Within SevenNet-l3i5 (machine-learned potential), PbRh₂S₆ (lead rhodium sulfide) [P3̄1m] (remark: doubtful: it relaxed to a cell whose proportions differ from the given one's by over 8%) is found to have a minimum optical phonon frequency ω_min at the Γ point (imaginary modes negative) of -78.06 1/cm.
Within PET-MAD-S 1.6 (machine-learned potential), Zr₄IrZn₃ intermetallic [Pmmm] (remark: doubtful: it relaxed to a cell whose proportions differ from the given one's by over 8%) is found to have a minimum optical phonon frequency ω_min at the Γ point (imaginary modes negative) of 34.32 1/cm.